tetragonal Br2Ca3Fe2O5 (I4/mmm, No. 139), ε_biax = -1.5% in the (001) plane / rev-vdW-DF2 / magnetic moment per atom: 0.56 μB/atom
monoclinic AlB2N3 (C2/m, No. 12), pressure: 1 GPa / rev-vdW-DF2 / average volume per atom: 10.0 A^3/atom
WNi4Al3 (I4/mmm), -2% uniaxial strain along [001] / EAM (force field) / average volume per atom: 13.6 A^3/atom
tetragonal Ag2GeTe4Zn (I-42m, No. 121) / PBEsol / average volume per atom: 29.9 A^3/atom
NiAs-type IrSn / LDA / density of states within about 0.2 eV of the Fermi energy: 0.382 states/eV per atom / average band velocity magnitude at E_F: 7.932 10⁵ m/s
RbVN2 (Fd-3m) / r2SCAN+SOC / average volume per atom: 17.6 A^3/atom
tetragonal Cu2NaSe4V (P-42m, No. 111) / HSE06 (remark: doubtful) / average electron effective mass: 2.77 m0
B2 MnNi / PBEsol / magnetic moment per atom: 2.16 μB/atom
monoclinic Ag3P11 (Cm, No. 8), ε_biax = +2% in the (100) plane / PBEsol / strong-absorption onset (α = 10 μm⁻¹): 1.679 eV / spectral reflectance at 589 nm: 42.90 % / refractive index at a wavelength of 589 nm: 4.418 / extinction coefficient at 589 nm: 1.263 / refractive index at a wavelength of 193 nm: 1.694 / extinction coefficient at 193 nm: 2.297
tetragonal ordered W0.75Mo0.25O3 (I4mm, No. 107), pressure: 12 GPa / HSE06 / relative change in volume ΔV/V_0: -6.239 %
tetragonal Si2WZr2 (P4/mbm, No. 127), ε_biax = +1.6% in the (001) plane / TM / average volume per atom: 17.1 A^3/atom
cubic As3B4P (P-43m, No. 215) / LDA / incompressibility: 155 GPa
hexagonal AgAl3 (P63/mmc, No. 194) / r2SCAN / volumetric mass density: 4.383 g/cm^3 / average distance from each atom to its closest neighbor: 2.635 Å / lattice parameter a: 4.513 Å / c-axis length: 8.112 Å / Ag-site bond length averaged over the 11 nearest neighbours: 2.806 Å
rhombohedral InLa4Zn2 (R-3m, No. 166) / PBEsol / C33: 86.96 GPa / C44: 8.94 GPa / ν_VRH: 0.417 / polycrystalline longitudinal elastic wave velocity v_l: 2.730 km/s / shear sound speed (polycrystalline): 1.028 km/s / Debye temperature Θ_D from the average sound velocity: 114.1 K
tetragonal CoNiPt4 (P4/nmm, No. 129) / PBEsol / lattice parameter a: 2.705 Å / c-axis length: 22.35 Å / volumetric mass density: 18.24 g/cm^3 / average distance from each atom to its closest neighbor: 2.596 Å / minimum distance from Pt to its nearest neighbors: 2.591 Å / maximum first-shell bond length around platinum: 2.834 Å
Ti3VC2P2 (P-6m2), P-6m2 order with 20% unlike pairs / PET-OMat-S (machine-learned potential) / G_Hill: 129.7 GPa / VRH-averaged elastic modulus E: 316.4 GPa / highest phonon frequency at q = 0 for the cell used in the calculation: 593.6 cm-1 / energy relative to the P3m1 ordering: 0.164 meV/atom / ν_VRH: 0.220 / polycrystalline longitudinal elastic wave velocity v_l: 8.702 km/s